Simulation summary

According to SevenNet-0 (machine-learned potential), BaPbSn2O6 (P4/mmm, #123) (-1.6% isotropic strain within the (001) plane) has an energy relative to the unstrained cell of 6.942 meV/atom and a mean in-plane stress, positive in tension of -4.980 GPa.
At the PBE+D3(BJ) level, InAlNSb (Pm, #6) (+1.6% isotropic strain within the (001) plane) shows a volume of 20.1 Å³/atom.
At the MACE-MPA-0+D3(BJ) (machine-learned potential) level, In2GaAlSe6 (Cm, #8) shows a volume of 24.3 Å³/atom.
At the SevenNet-l3i5 (machine-learned potential) level, Al3P3N8 (P-6, #174) (remark: without LO-TO splitting) shows a highest zone-center phonon frequency of 1112 cm-1.
According to PBEsol, zincblende germanium carbide (-1% isotropic strain within the (001) plane) has a static dielectric constant of 10.9.
At the PBE level, AlB2-type scandium diboride (P6/mmm, #191) shows a density of states within about 0.2 eV of the Fermi level of 0.311 states/eV per atom, a mean Fermi velocity of 5.972 10⁵ m/s, a Drude plasma energy (mean over directions) of 5.547 eV, a Drude plasma energy (in the basal plane) of 5.670 eV, a Drude plasma energy (along c) of 5.291 eV and a resistivity times mean free path, ρλ (mean over directions) of 9.992 10⁻¹⁶ Ω m².
At the r2SCAN level, ordered Hg0.5Mg0.5Se (P3m1, #156) (P3m1 ordered phase, 12% dissimilar pairs) shows an energy relative to the P63mc order of -5.246 meV/atom.
At the PBE level, NiCu2 (C2/m) (remark: doubtful) shows a density of states within about 0.2 eV of the Fermi level of 0.693 states/eV per atom.
At the LDA level, Be2SbI (P3m1, #156) shows a formation energy of 0.12 eV/atom.
At the PBE level, Ru4Co3Ni (P4/mmm, #123) shows a density of states within about 0.2 eV of the Fermi level of 1.634 states/eV per atom, a spin polarisation near the Fermi level of -32.18 % and a largest spin moment on one atom of 1.569 μB.
According to MACE-MPA-0 (machine-learned potential), Ba2ZrTiO6 (P4/mmm, #123) has a volume of 14.3 Å³/atom.
According to MACE-MPA-0 (machine-learned potential), Al6C3As2 (R-3m, #166) has a volume of 15.0 Å³/atom.